Relaxed structures from a DFT study of these cases:
- a Ga vacancy with added H near the interface of amorphous HfO2 on amorphous InGaZnO4
- a Ga vacancy near the interface of amorphous HfO2 on amorphous InGaZnO4

They can include metastable forms and reference structures, such as a clean host or a free molecule. Learned potentials proposed many of the starting structures, and made any amorphous part.

A periodic cell (Ga19Hf40In20O160Zn20, charge +1, net moment 2 μB), relaxed in HSE06:
259
Lattice="11 0 0 0 11 0 0 0 26.3517" pbc="T T T"
O 7.967 1.118 0.019
O 6.001 8.515 0.115
In 1.624 9.444 0.294
O 4.266 5.866 0.354
O 5.125 0.242 0.493
Ga 0.723 4.34 0.749
O 3.349 8.417 0.653
O 10.256 5.601 0.793
In 9.631 2.031 1
Zn 5.07 2.137 1.107
O 0.071 7.982 1.225
O 7.692 9.845 1.457
O 7.118 5.462 1.605
Zn 6.817 7.477 1.583
In 4.801 9.694 1.797
Zn 7.214 0.677 1.964
In 1.864 1.109 2.02
O 0.586 2.798 1.975
O 1.706 5.421 1.972
In 9.639 9.484 1.992
O 0.705 10.323 1.969
Ga 8.928 5.536 2.147
In 3.504 6.706 2.061
O 6.584 2.53 2.287
O 3.564 2.28 2.396
O 8.576 7.432 2.427
O 9.141 3.715 2.623
Ga 0.574 6.814 2.606
O 5.178 7.856 2.749
O 9.142 0.93 2.796
Zn 6.101 4.283 2.861
O 3.213 10.586 2.856
Zn 2.947 3.993 2.993
O 1.965 7.838 3.208
O 4.488 5.164 3.302
O 5.862 10.98 3.27
O 10.313 5.93 3.628
Ga 1.75 9.674 3.624
Zn 8.052 2.466 3.782
In 10.913 3.827 3.816
Zn 4.242 1.044 3.885
O 10.028 9.265 4.033
O 1.16 0.555 4.209
O 1.787 4.045 4.523
In 5.413 7.068 4.649
In 8.757 7.589 4.578
In 10.097 0.28 4.709
O 7.174 5.952 4.844
Ga 6.626 10.357 4.812
O 6.674 3.138 4.986
O 6.922 8.595 4.952
O 10.073 2.495 5.184
O 8.047 0.416 5.443
O 3.531 6.427 5.35
O 2.356 9.464 5.374
O 3.608 2.157 5.568
O 5.219 0.037 5.816
In 3.233 4.394 5.913
Ga 6.953 4.578 6.058
In 2.013 0.526 6.153
Zn 5.449 2.033 6.155
Ga 2.807 7.882 6.184
O 9.616 7.442 6.443
O 0.011 10.587 6.615
O 4.609 8.273 6.732
Ga 10.613 3.009 6.877
O 5.314 4.841 6.958
Zn 0.013 8.674 7.016
O 10.995 4.754 7.073
Ga 7.965 0.888 7.237
Ga 4.686 10.029 7.254
O 8.224 4.679 7.365
O 1.556 7.565 7.439
O 1.008 1.897 7.55
Ga 9.565 5.941 7.469
O 6.644 2.075 7.671
Zn 5.543 6.871 7.654
O 3.013 10.585 7.804
O 9.336 2.111 7.915
O 2.79 4.484 7.927
O 8.675 10.537 8.229
Zn 1.25 5.846 8.361
In 10.59 0.422 8.549
O 5.942 10.391 8.474
O 7.157 7.22 8.627
Zn 2.215 2.776 8.783
Ga 4.647 4.351 8.759
O 4.184 2.558 9.144
In 7.957 3.421 9.084
O 10.275 6.426 9.064
O 4.522 6.247 9.19
In 7.435 9.16 9.181
Zn 5.677 1.183 9.29
O 0.414 9.586 9.321
Ga 2.252 10 9.392
O 6.243 4.42 9.869
O 3.374 8.789 10.193
O 2.044 0.51 10.347
O 1.92 5.938 10.275
O 7.221 1.887 10.357
Ga 3.365 6.973 10.426
O 10.168 1.198 10.549
In 6.368 6.446 10.495
O 9.124 4.208 10.615
O 1.7 3.013 10.658
Ga 9.736 6.056 10.762
O 8.734 9.596 10.814
O 4.997 0.353 10.979
O 6.208 8.631 10.972
Ga 10.582 9.222 10.96
In 3.512 1.751 11.19
Ga 4.692 9.633 11.356
In 8.354 0.621 11.489
Ga 1.522 4.611 11.467
O 8.116 6.639 11.604
O 10.65 7.563 11.603
Zn 0.804 1.219 11.746
Zn 6.491 3.117 11.804
O 4.51 6.472 11.834
O 4.58 3.224 12.061
O 10.93 5.209 12.132
O 10.847 10.555 12.227
In 9.633 3.562 12.582
In 7.87 8.674 12.598
Ga 4.304 4.901 12.791
O 8.094 2.23 12.926
O 3.941 9.314 12.96
O 2.47 4.441 13.053
O 2.72 1.139 13.19
O 0.341 2.547 13.175
O 1.781 7.081 13.19
O 7.655 10.688 13.195
O 6.24 4.561 13.259
Zn 7.45 6.022 13.62
Zn 4.787 7.736 13.643
Hf 10.698 6.733 13.651
O 9.172 5.178 13.905
O 6.673 7.7 13.882
O 9.64 8.367 13.878
Hf 2.141 2.728 14.132
Zn 10.591 10.05 14.139
Zn 3.075 10.412 14.27
O 1.591 7.418 14.44
O 4.343 5.691 14.564
Hf 7.827 1.015 14.719
O 1.272 10.1 15.15
Hf 5.632 4.226 15.233
O 9.6 0.268 15.293
O 6.309 2.341 15.258
O 9.107 2.695 15.54
O 3.797 2.924 15.495
O 4.446 8.142 15.542
O 10.562 6.101 15.678
O 7.226 5.332 15.829
O 1.23 2.283 15.883
O 6.596 10.897 15.918
Hf 9.177 4.627 15.994
O 4.029 10.743 15.978
O 2.105 5.214 16.213
Hf 3.731 6.482 16.419
Hf 4.959 1.364 16.48
Hf 10.472 1.56 16.617
Hf 5.665 9.243 16.679
O 7.303 8.071 17.009
Hf 1.131 9.519 17.005
O 5.004 4.915 17.059
O 2.224 7.712 17.241
O 10.917 4.112 17.306
O 10.634 8.137 17.278
Hf 2.113 3.453 17.385
Hf 0.648 6.27 17.368
O 10.692 10.798 17.695
O 8.486 4.795 17.871
Hf 6.832 6.08 17.929
O 4.842 7.413 17.941
O 6.073 1.617 18.119
O 3.651 2.316 18.111
O 9.377 1.995 18.222
Hf 8.882 8.713 18.184
O 2.405 10.312 18.294
O 1.141 2.162 18.635
O 5.195 9.957 18.563
O 8.011 10.464 18.58
O 2.135 5.147 18.685
Hf 9.989 3.758 19.194
O 10.626 6.01 19.209
O 8.122 7.169 19.217
Hf 3.555 8.606 19.154
Hf 5.296 3.227 19.271
O 6.06 5.087 19.427
Hf 9.714 0.413 19.567
Hf 2.595 0.916 19.65
Hf 6.392 0.295 19.794
O 1.666 7.885 19.785
O 10.001 9.155 19.878
O 4.569 1.368 20.35
O 6.851 2.489 20.331
O 8.694 4.665 20.426
Hf 1.354 5.834 20.404
O 0.609 0.212 20.543
O 9.834 2.179 20.626
O 3.088 10.045 20.646
O 4.263 7.629 20.737
O 4.234 3.937 20.845
O 0.423 4.095 20.778
O 8.178 0.187 20.931
Hf 9.222 6.551 20.882
Hf 0.729 9.209 21.077
O 2.303 2.06 21.381
O 6.027 9.961 21.465
O 0.07 7.048 21.705
Hf 7.56 3.671 21.789
Hf 4.554 5.806 21.77
Hf 0.398 2.279 21.871
O 8.009 7.807 21.865
O 2.471 5.984 22.044
O 6.457 5.337 22.2
Hf 4.184 9.347 22.312
Hf 4.13 2.407 22.363
Hf 7.942 9.762 22.351
O 2.058 8.768 22.604
O 10.135 9.558 22.55
O 8.848 5.489 22.774
O 4.11 0.343 22.869
O 6.182 2.554 22.967
O 8.847 2.815 23.128
O 5.027 7.471 23.142
O 4.094 4.359 23.268
O 0.601 0.84 23.454
O 0.432 3.418 23.549
Hf 1.468 7.058 23.463
Hf 7.225 6.763 23.567
O 8.541 0.103 23.967
O 7.216 8.803 24.067
O 3.204 2.173 24.313
Hf 9.688 4.411 24.308
Hf 10.423 10.413 24.368
Hf 7.457 1.936 24.464
O 0.047 6.052 24.544
O 3.954 9.394 24.507
O 6.147 0.363 24.613
O 2.887 6.462 24.683
Hf 4.138 0.348 24.93
O 5.877 5.962 24.897
O 0.628 8.654 24.935
Hf 1.17 2.073 25.022
Hf 3.84 4.446 25.233
O 8.506 6.451 25.151
O 8.057 3.709 25.32
Hf 4.545 7.52 25.296
Hf 10.14 7.296 25.849
O 9.291 9.235 25.811
Hf 7.319 10.036 25.757
O 10.825 0.728 25.936
O 5.311 3.254 25.915
O 10.604 3.286 25.928
O 2.121 3.74 26.042
O 2.375 0.468 26.188
Zn 6.691 4.744 26.212

A periodic cell (Ga19Hf40In20O160Zn20, charge +4, net moment 3 μB), relaxed in HSE06:
259
Lattice="11 0 0 0 11 0 0 0 26.3517" pbc="T T T"
O 7.999 1.151 0.074
O 6.2 8.552 0.201
In 1.759 9.396 0.297
O 5.258 0.228 0.513
O 4.391 5.916 0.46
Ga 0.811 4.413 0.699
O 3.507 8.425 0.714
O 10.295 5.626 0.752
In 9.687 2.12 0.98
Zn 5.21 2.188 1.078
O 0.194 7.981 1.126
O 7.668 9.951 1.512
O 7.189 5.425 1.63
Zn 6.882 7.399 1.655
O 0.688 2.876 1.946
In 9.751 9.518 1.9
In 4.894 9.7 1.878
O 0.778 10.326 1.883
In 1.888 1.11 1.952
O 1.795 5.448 1.957
Zn 7.277 0.777 2.084
Ga 9.004 5.528 2.15
O 3.617 2.254 2.248
In 3.617 6.704 2.267
O 8.703 7.506 2.294
O 6.592 2.511 2.483
Ga 0.646 6.845 2.522
O 9.255 0.726 2.597
O 9.197 3.664 2.635
O 5.334 7.843 2.827
O 3.241 10.572 2.823
Zn 2.921 3.896 2.88
Zn 6.187 4.329 2.962
O 1.99 7.911 3.104
O 5.893 10.957 3.404
O 4.471 4.996 3.463
O 10.393 5.959 3.568
Ga 1.71 9.713 3.568
Zn 4.258 1.061 3.759
In 0.045 3.871 3.791
O 10.212 9.251 3.948
O 1.15 0.671 4.083
Zn 8.117 2.6 4.054
O 1.925 4.091 4.542
In 8.983 7.596 4.535
In 10.124 0.331 4.584
O 7.503 5.995 4.616
In 5.69 7.25 4.835
Ga 6.763 10.432 4.923
O 3.593 6.908 4.967
O 7.19 8.694 5.002
O 10.06 2.713 5.18
O 6.663 3.295 5.171
O 8.111 0.717 5.278
O 2.204 9.569 5.356
O 3.69 1.755 5.46
In 3.535 4.902 5.547
Ga 7.09 4.845 6.022
In 1.993 0.593 6.088
Ga 2.931 8.113 6.15
Zn 5.346 2.171 6.231
O 5.872 0.078 6.424
O 5.457 5.633 6.387
O 10.92 10.674 6.407
O 9.716 7.469 6.51
O 4.664 8.479 6.827
Zn 0.162 8.754 6.831
Ga 10.533 3.096 6.939
Ga 7.643 0.979 7.153
O 1.677 7.53 7.334
O 0.91 1.921 7.483
O 2.965 4.575 7.517
O 10.82 4.82 7.494
O 8.118 4.885 7.544
Ga 4.716 10.159 7.601
Ga 9.473 6.133 7.708
O 6.423 2.235 7.849
O 9.141 2.171 7.794
Zn 5.38 6.958 7.835
O 2.951 10.639 7.83
Zn 1.46 5.724 7.965
O 8.377 10.573 8.078
In 10.337 0.371 8.289
O 7.047 7.278 8.754
O 0.284 9.526 8.772
Zn 2.049 2.052 8.997
In 7.862 3.408 9.107
O 5.664 10.416 9.147
Ga 3.712 4.535 9.219
In 7.423 9.202 9.288
O 4.423 6.246 9.391
Ga 2.112 9.7 9.412
O 3.887 2.726 9.516
O 9.906 6.756 9.459
Zn 5.577 1.414 9.553
O 3.668 8.799 9.947
O 2.168 5.416 10.135
Ga 10.618 8.403 10.107
O 1.992 0.347 10.244
O 10.172 0.995 10.265
O 6.325 4.382 10.28
O 7.345 1.791 10.378
In 6.211 6.455 10.571
Ga 2.986 7.13 10.59
O 1.35 2.749 10.698
O 1.354 8.208 10.682
O 9.174 3.981 10.799
O 9.053 9.257 10.754
Ga 9.467 5.762 10.98
O 6.249 8.621 11.109
Ga 4.786 9.864 11.093
O 4.879 0.73 11.318
In 8.55 0.53 11.5
Zn 0.648 0.899 11.493
In 3.26 1.917 11.519
Ga 1.389 4.357 11.593
Zn 6.698 3.202 11.777
O 7.968 6.495 11.82
O 0.043 5.804 12.011
O 4.25 6.538 12.077
O 3.138 3.864 12.336
In 7.795 8.546 12.591
O 3.994 9.459 12.725
In 9.555 3.256 12.797
O 10.311 0.737 12.859
O 7.409 10.563 12.911
O 2.076 0.944 13.016
O 7.857 2.135 12.994
O 0.547 3.437 13.098
Ga 4.288 4.986 13.123
O 6.04 4.256 13.359
Zn 4.673 7.893 13.49
O 9.651 8.303 13.541
O 9.087 4.999 13.912
Zn 7.28 5.839 13.86
Hf 10.665 6.655 13.871
Zn 2.834 10.292 13.913
O 6.614 7.665 14.141
Zn 10.206 10.13 14.069
Hf 1.091 2.013 14.449
O 1.676 5.573 14.354
O 1.189 7.897 14.368
Hf 7.111 0.82 14.524
O 1.031 9.29 14.571
O 4.385 5.082 14.954
O 5.304 1.77 15.196
O 10.281 2.675 15.274
O 8.696 10.868 15.313
O 4.29 7.699 15.374
Hf 5.816 3.682 15.541
O 5.997 10.393 15.524
O 0.397 0.437 15.587
O 1.92 5.645 15.616
O 7.782 2.507 15.748
O 2.314 2.776 15.692
O 10.321 6.075 15.779
O 2.986 10.71 15.802
Hf 9.233 4.311 15.94
O 7.231 5.147 15.955
Hf 5.988 8.483 16.158
Hf 9.646 1.139 16.492
Hf 3.854 6.16 16.615
Hf 1.237 9.859 16.731
Hf 4.639 0.414 16.761
O 7.778 7.993 16.908
O 4.634 4.027 17.194
O 2.431 7.747 17.248
O 10.843 8.3 17.159
O 0.319 4.194 17.297
Hf 0.647 6.43 17.3
O 5.44 6.919 17.533
Hf 2.245 3.35 17.553
O 4.926 9.571 17.724
O 8.906 4.753 17.827
O 10.509 10.685 17.76
Hf 7.33 6.032 17.992
O 6.015 1.27 18.102
O 3.591 1.84 18.123
O 2.425 5.364 18.17
Hf 9.132 8.886 18.173
O 9.508 2.066 18.253
O 2.339 10.344 18.325
O 8.103 10.571 18.645
O 1.249 2.255 18.894
Hf 3.466 8.593 18.934
Hf 5.361 3.078 19.088
Hf 10.37 3.789 19.136
O 6.373 4.8 19.114
O 10.921 6.104 19.175
O 8.416 7.23 19.225
Hf 9.907 0.517 19.656
O 1.618 8.09 19.747
Hf 2.713 0.862 19.753
Hf 6.659 0.446 19.931
O 3.843 6.85 20.046
O 10.027 9.222 20.004
O 7.042 2.452 20.207
Hf 1.768 6.084 20.276
O 4.735 1.359 20.413
O 8.982 4.695 20.359
O 3.545 9.924 20.49
O 0.782 0.185 20.583
O 10.06 2.305 20.669
O 4.377 3.898 20.692
O 0.822 4.251 20.668
Hf 9.471 6.571 20.879
O 8.412 0.302 21.052
Hf 0.716 9.231 21.17
O 6.226 9.996 21.418
O 2.484 2.035 21.463
Hf 7.768 3.696 21.655
Hf 4.606 5.737 21.689
O 0.288 7.094 21.698
Hf 0.626 2.522 21.871
O 8.198 7.824 21.856
O 6.579 5.315 22.043
O 2.559 5.964 22.114
Hf 4.312 2.426 22.338
Hf 4.362 9.446 22.336
Hf 8.114 9.768 22.367
O 2.256 8.823 22.548
O 8.955 5.515 22.711
O 5.177 7.52 22.673
O 10.238 9.564 22.658
O 4.231 0.365 22.9
O 6.364 2.577 22.869
O 8.963 2.903 23.129
O 4.232 4.351 23.217
Hf 7.283 6.778 23.421
O 0.661 0.961 23.46
Hf 1.615 7.117 23.467
O 0.578 3.572 23.556
O 8.623 0.141 24.021
O 7.248 8.846 24.035
O 3.347 2.212 24.337
Hf 9.768 4.499 24.311
Hf 7.562 2.019 24.428
Hf 10.535 10.532 24.436
O 0.149 6.15 24.535
O 4.16 9.383 24.531
O 6.222 0.474 24.606
O 3.067 6.536 24.684
O 5.895 6.059 24.819
O 0.706 8.748 24.922
Hf 4.219 0.382 24.968
Hf 1.286 2.152 25.009
O 8.563 6.459 25.055
Hf 3.962 4.513 25.207
O 8.159 3.746 25.351
Hf 4.644 7.57 25.466
Hf 7.349 10.134 25.712
Hf 10.172 7.352 25.813
O 5.436 3.34 25.915
O 10.705 3.349 25.893
O 9.344 9.332 25.91
O 10.924 0.841 25.969
O 2.233 3.839 26.005
O 2.457 0.451 26.145
Zn 6.794 4.852 26.164

A periodic cell (Ga19Hf40In20O160Zn20, charge +3, net moment 2 μB), relaxed in HSE06:
259
Lattice="11 0 0 0 11 0 0 0 26.3517" pbc="T T T"
O 8.03 1.219 0.009
O 6.134 8.556 0.139
In 1.73 9.441 0.328
O 4.358 5.927 0.44
O 5.253 0.231 0.511
Ga 0.791 4.438 0.701
O 3.473 8.443 0.711
O 10.302 5.669 0.751
In 9.659 2.155 1.001
Zn 5.212 2.172 1.06
O 0.16 8.027 1.14
O 7.732 9.96 1.489
O 7.18 5.493 1.567
Zn 6.917 7.511 1.605
O 1.792 5.489 1.946
In 9.693 9.518 1.936
In 4.909 9.708 1.877
O 0.714 10.378 1.901
In 1.871 1.146 1.957
O 0.684 2.917 1.955
Zn 7.283 0.717 2.124
Ga 8.99 5.582 2.144
O 3.612 2.277 2.245
In 3.607 6.733 2.244
O 8.7 7.493 2.347
O 6.58 2.51 2.442
Ga 0.642 6.883 2.528
O 9.199 3.769 2.621
O 9.211 1.022 2.779
Zn 2.914 3.93 2.848
Zn 6.171 4.34 2.801
O 5.336 7.844 2.802
O 3.227 10.6 2.765
O 1.985 7.952 3.113
O 4.5 5.007 3.432
O 5.859 10.932 3.462
O 10.426 6.005 3.606
Ga 1.722 9.758 3.571
Zn 4.252 1.076 3.75
In 0.029 3.91 3.801
Zn 8.134 2.558 3.923
O 10.173 9.288 3.978
O 1.175 0.673 4.105
O 1.932 4.112 4.523
In 10.133 0.372 4.615
O 7.532 5.946 4.614
In 8.984 7.59 4.56
In 5.709 7.157 4.772
O 3.615 6.875 4.965
O 7.159 8.631 5.031
Ga 6.749 10.378 4.961
O 10.099 2.715 5.197
O 6.764 3.175 5.199
O 2.321 9.612 5.332
O 8.126 0.596 5.367
O 3.705 1.796 5.461
In 3.567 4.848 5.527
Ga 7.121 4.762 5.989
In 2.026 0.601 6.1
Ga 2.959 8.113 6.115
Zn 5.393 2.118 6.216
O 5.475 5.546 6.363
O 10.965 10.664 6.423
O 5.85 0.036 6.461
O 9.69 7.468 6.547
Zn 0.139 8.75 6.842
O 4.652 8.434 6.881
Ga 10.534 3.087 6.95
Ga 7.654 0.939 7.176
O 1.662 7.542 7.266
O 0.922 1.92 7.499
O 2.945 4.58 7.505
O 10.789 4.82 7.498
O 8.1 4.857 7.553
Ga 4.707 10.115 7.633
Ga 9.425 6.128 7.735
O 9.156 2.149 7.814
Zn 1.436 5.732 7.797
Zn 5.407 6.889 7.804
O 6.431 2.193 7.876
O 2.952 10.635 7.862
O 8.391 10.559 8.143
In 10.356 0.359 8.298
O 7.061 7.24 8.755
O 0.283 9.502 8.791
Zn 2.052 2.032 9.015
In 7.866 3.38 9.113
Ga 3.665 4.532 9.215
O 5.662 10.381 9.18
In 7.426 9.165 9.299
O 4.43 6.22 9.379
Ga 2.109 9.684 9.425
O 3.88 2.726 9.522
O 9.891 6.741 9.48
Zn 5.583 1.395 9.558
O 3.662 8.777 9.956
Ga 10.618 8.38 10.127
O 2.187 5.397 10.191
O 1.993 0.329 10.262
O 10.185 0.973 10.277
O 6.351 4.362 10.299
O 7.35 1.769 10.396
In 6.208 6.427 10.572
Ga 2.987 7.107 10.595
O 1.355 2.732 10.718
O 1.354 8.188 10.699
O 9.186 3.954 10.811
O 9.054 9.233 10.778
Ga 9.464 5.735 10.995
O 6.251 8.589 11.116
Ga 4.796 9.848 11.084
O 4.881 0.719 11.322
In 8.557 0.502 11.501
Zn 0.653 0.885 11.509
In 3.267 1.907 11.527
Ga 1.398 4.341 11.616
Zn 6.708 3.179 11.788
O 7.966 6.473 11.836
O 0.041 5.79 12.023
O 4.269 6.516 12.079
O 3.141 3.833 12.377
In 7.798 8.528 12.597
O 4.006 9.445 12.721
In 9.562 3.229 12.807
O 10.311 0.728 12.869
O 7.408 10.546 12.917
O 2.081 0.927 13.023
O 7.861 2.115 13.007
O 0.552 3.424 13.114
Ga 4.3 4.968 13.128
O 6.047 4.236 13.372
Zn 4.684 7.878 13.485
O 9.652 8.294 13.553
O 9.095 4.978 13.92
Zn 7.289 5.821 13.861
Hf 10.664 6.644 13.875
Zn 2.842 10.273 13.909
O 6.618 7.65 14.148
Zn 10.209 10.121 14.08
O 1.674 5.563 14.353
O 1.193 7.882 14.367
Hf 7.111 0.81 14.529
Hf 1.099 1.995 14.456
O 1.039 9.277 14.569
O 4.394 5.082 14.959
O 5.307 1.766 15.2
O 10.287 2.659 15.28
O 8.692 10.853 15.319
O 4.286 7.699 15.368
Hf 5.821 3.675 15.549
O 5.989 10.387 15.521
O 0.392 0.419 15.582
O 1.921 5.636 15.615
O 2.32 2.767 15.694
O 7.787 2.494 15.756
O 10.317 6.071 15.783
O 2.985 10.71 15.793
Hf 9.246 4.298 15.949
O 7.239 5.137 15.956
Hf 5.988 8.478 16.154
Hf 9.643 1.128 16.497
Hf 3.853 6.161 16.613
Hf 1.243 9.85 16.731
Hf 4.635 0.41 16.766
O 7.779 7.992 16.901
O 4.631 4.029 17.195
O 2.428 7.755 17.239
O 10.839 8.3 17.151
O 0.317 4.194 17.29
Hf 0.647 6.431 17.3
O 5.444 6.914 17.523
Hf 2.247 3.353 17.552
O 4.927 9.565 17.719
O 8.907 4.748 17.831
O 10.516 10.683 17.759
Hf 7.335 6.031 17.987
O 6.013 1.269 18.097
O 3.593 1.843 18.12
O 9.513 2.068 18.248
O 2.423 5.37 18.16
Hf 9.13 8.89 18.169
O 2.349 10.354 18.314
O 8.106 10.579 18.63
O 1.253 2.259 18.884
Hf 3.463 8.597 18.937
Hf 5.36 3.083 19.091
Hf 10.373 3.792 19.142
O 6.374 4.804 19.107
O 10.917 6.106 19.167
O 8.414 7.233 19.219
Hf 9.911 0.519 19.654
O 1.614 8.098 19.734
Hf 2.715 0.87 19.755
Hf 6.664 0.456 19.93
O 3.837 6.853 20.034
O 10.024 9.226 19.992
O 7.045 2.463 20.198
Hf 1.762 6.092 20.275
O 4.737 1.369 20.409
O 8.986 4.695 20.361
O 3.55 9.934 20.48
O 0.789 0.181 20.57
O 10.08 2.303 20.659
O 4.375 3.91 20.685
O 0.826 4.257 20.663
Hf 9.461 6.577 20.883
O 8.415 0.308 21.04
Hf 0.707 9.235 21.166
O 6.224 10.014 21.412
O 2.481 2.045 21.457
Hf 7.753 3.713 21.661
Hf 4.601 5.749 21.693
O 0.282 7.098 21.683
O 8.192 7.839 21.847
Hf 0.625 2.528 21.886
O 6.573 5.338 22.037
O 2.553 5.981 22.107
Hf 4.313 2.438 22.343
Hf 4.358 9.462 22.335
Hf 8.104 9.78 22.377
O 2.252 8.838 22.527
O 10.242 9.566 22.649
O 8.946 5.535 22.704
O 5.16 7.542 22.652
O 4.237 0.384 22.897
O 6.361 2.585 22.853
O 8.98 2.916 23.102
O 4.223 4.361 23.21
Hf 7.277 6.81 23.43
O 0.663 0.98 23.454
Hf 1.609 7.137 23.466
O 0.582 3.59 23.56
O 8.634 0.158 23.987
O 7.24 8.863 24.025
O 3.342 2.223 24.337
Hf 9.764 4.515 24.297
Hf 7.585 2.011 24.423
Hf 10.529 10.539 24.433
O 0.14 6.168 24.513
O 4.124 9.399 24.512
O 6.225 0.486 24.62
O 3.04 6.53 24.668
O 5.871 6.084 24.792
O 0.727 8.761 24.924
Hf 4.223 0.39 24.967
Hf 1.275 2.16 25.02
O 8.563 6.494 25.048
Hf 3.938 4.525 25.206
O 8.13 3.794 25.285
Hf 4.617 7.59 25.46
Hf 10.181 7.378 25.799
O 9.346 9.325 25.832
Hf 7.366 10.147 25.777
O 5.41 3.373 25.928
O 10.681 3.368 25.897
O 10.919 0.851 25.963
O 2.213 3.847 26.011
O 2.451 0.478 26.148
Zn 6.78 4.884 26.125
